Simulation summary

PBE predicts that ordered TiSi0.5Ge0.5 (Pmmm) ((001) biaxial strain, ε = +0.5%) has a longest distance from Ge to its first shell of neighbours of 2.918 Å and a strain normal to the (001) plane of -0.790 %.
PBEsol predicts that ordered Ge1.5Si1.5N4 (Pm) ((010) biaxial strain, ε = -0.8%) has a longest distance from Ge to its first shell of neighbours of 1.843 Å and a strain normal to the (010) plane of 0.370 %.
rev-vdW-DF2 gives Ge8SSe7 (Pm) (+1.5% biaxial strain in the (001) plane) a longest distance from Ge to its first shell of neighbours of 2.621 Å and a strain normal to the (001) plane of -0.564 %.
PBE predicts that ordered TiSi0.75Ge0.25 (P2/m) ((001) biaxial strain, ε = -0.5%) has a longest distance from Ge to its first shell of neighbours of 3.022 Å and a strain normal to the (001) plane of 0.463 %.
PBEsol predicts that GeSi2N4 (Cc) ((001) biaxial strain, ε = +2%) has a longest distance from Ge to its first shell of neighbours of 1.881 Å and a strain normal to the (001) plane of -1.248 %.
r2SCAN gives ordered Sn0.4375Ge0.1875Si0.375 (Pm) ((010) biaxial strain, ε = +3%) a longest distance from Ge to its first shell of neighbours of 2.777 Å and a strain normal to the (010) plane of -1.749 %.
PBE predicts that GeSi2O6 (C2) (+1% [001] uniaxial strain) has a longest distance from Ge to its first shell of neighbours of 1.757 Å and a mean transverse strain of -0.214 %.
PBEsol gives Pt3NiGeSi3 (Pm) (+2% [100] uniaxial strain) a longest distance from Ge to its first shell of neighbours of 2.796 Å and a mean transverse strain of -0.712 %.
PBEsol predicts that ordered Ge0.5Si0.5O2 (Cmmm) (-1.2% [001] uniaxial strain) has a longest distance from Ge to its first shell of neighbours of 1.932 Å and a mean transverse strain of 0.390 %.
PBE predicts that W3GeSi5 (Imm2) has a longest distance from Ge to its first shell of neighbours of 2.690 Å.
PBEsol gives ordered PtNiSi0.5Ge1.5 (Pm) ((001) biaxial strain, ε = -1.5%) a longest distance from Ge to its first shell of neighbours of 2.735 Å and a strain normal to the (001) plane of 1.784 %.
PBEsol predicts that ordered NiGe0.5Si0.5 (Pmc21) (-1.5% [100] uniaxial strain) has a longest distance from Ge to its first shell of neighbours of 2.410 Å and a mean transverse strain of 0.646 %.
PBEsol predicts that ordered Ge0.125Si0.875 (Pmm2) has a longest distance from Ge to its first shell of neighbours of 2.396 Å.
PBEsol predicts that ordered CoGe0.25Si0.75 (P21) (+1% [001] uniaxial strain) has a longest distance from Ge to its first shell of neighbours of 2.819 Å and a mean transverse strain of -0.276 %.
PBEsol predicts that PdNiGeSi (Pm) (+0.8% uniaxial strain along [100]) has a longest distance from Ge to its first shell of neighbours of 2.802 Å and a mean transverse strain of -0.343 %.
PBE predicts that RuPtGeSi (P21) ((010) biaxial strain, ε = +1.5%) has a longest distance from Ge to its first shell of neighbours of 3.203 Å and a strain normal to the (010) plane of -1.682 %.
PBEsol predicts that Na2In2GeS6 (Cc) (-0.8% [001] uniaxial strain) has a longest distance from Ge to its first shell of neighbours of 2.242 Å and a mean transverse strain of 0.203 %.
PBEsol gives W2MoGe2Si4 (Cm) (-1.5% [010] uniaxial strain) a longest distance from Ge to its first shell of neighbours of 2.706 Å and a mean transverse strain of 0.321 %.
PBE predicts that ordered TiTaSi1.5Ge0.5 (Pmm2) has a longest distance from Ge to its first shell of neighbours of 2.995 Å.
PBEsol predicts that GeSi3O8 (Pmmm) (at 5 GPa) has a longest distance from Ge to its first shell of neighbours of 1.875 Å and a change in volume of -1.737 %.
PBE gives ordered RuGe0.5Si0.5 (P21) (-0.75% [010] uniaxial strain) a longest distance from Ge to its first shell of neighbours of 3.041 Å and a mean transverse strain of 0.277 %.
PBE predicts that SnGeSi4N8 (Pm) (-3% biaxial strain in the (001) plane) has a longest distance from Ge to its first shell of neighbours of 1.858 Å and a strain normal to the (001) plane of 1.989 %.
r2SCAN predicts that ordered Zr0.25Ti0.75Si0.5Ge0.5 (Pm) ((001) biaxial strain, ε = -0.5%) has a longest distance from Ge to its first shell of neighbours of 2.867 Å and a strain normal to the (001) plane of 0.458 %.
r2SCAN predicts that ordered PtGe0.25Si0.75 (Pmc21) (+2% [010] uniaxial strain) has a longest distance from Ge to its first shell of neighbours of 2.934 Å and a mean transverse strain of -0.659 %.
PBE predicts that VGeSi (F222) ((010) biaxial strain, ε = +1.6%) has a longest distance from Ge to its first shell of neighbours of 2.769 Å and a strain normal to the (010) plane of -0.979 %.
PBE predicts that ordered Si0.5Ge0.5 (Cm) (-0.8% [010] uniaxial strain) has a longest distance from Ge to its first shell of neighbours of 2.487 Å and a mean transverse strain of 0.168 %.
PBEsol predicts that TiGe2O6 (C2) (+1.5% uniaxial strain along [001]) has a longest distance from Ge to its first shell of neighbours of 1.761 Å and a mean transverse strain of -0.206 %.
PBEsol gives SnGeO4 (Pmn21) (+3% uniaxial strain along [100]) a longest distance from Ge to its first shell of neighbours of 1.997 Å and a mean transverse strain of -1.018 %.
PBEsol predicts that PdNiGe2 (Pmn21) ((001) biaxial strain, ε = -3.6%) has a longest distance from Ge to its first shell of neighbours of 2.788 Å and a strain normal to the (001) plane of 4.815 %.
PBE gives Ge3Si5 (Pm) (-1.6% uniaxial strain along [100]) a longest distance from Ge to its first shell of neighbours of 2.485 Å and a mean transverse strain of 0.291 %.
r2SCAN predicts that Ge5Si2C3 (Cm) (under 12 GPa pressure) has a longest distance from Ge to its first shell of neighbours of 2.783 Å and a change in volume of -8.554 %.
rVV10 predicts that ordered GeTe0.5Se0.5 (Pmc21) ((001) biaxial strain, ε = +1.2%) has a longest distance from Ge to its first shell of neighbours of 2.837 Å and a strain normal to the (001) plane of -0.869 %.